DFT results

Calculations on Ga$_{2}$BAs$_{2}$Sb [Imm2] with DFT-LDA yield an atomic volume of 20.8 A^3/atom.
With r²SCAN, we obtain for SiSn [Cm] (at 6 GPa) an atomic volume of 24.8 A^3/atom.
With BLYP, we obtain for ZnHgTi2O6 [R3] an atomic volume of 12.1 A^3/atom.
With GGA-PBEsol, we obtain for Nb$_{5}$Ag [Cmmm] (+1.5% uniaxial strain along [100]) an atomic volume of 17.5 A^3/atom.